HSE06 run on tetragonal Al2 Eu1 Ga1 Si1 (space group #107) finished: lowest zone-center optical phonon frequency (negative if imaginary) = 103.1 cm⁻¹